Task: estimate the DFT-PBE result for a (11-20) surface slab of germanium(II) telluride (thickness ≈ 8 Å, Sn substituted for the outermost Ge).
Answer: calculated minimum direct energy gap 0.256 eV